We ran r²SCAN+D3(BJ)+SOC on a neutral Bi vacancy in Ca₂SnBi₄ [I4/mmm, #139] (28-atom cell, μ_i = μ_i(pure element)) (remark: doubtful: it includes the strain energy of another functional's geometry) and found that its defect formation enthalpy ΔH_f is 0.78 eV.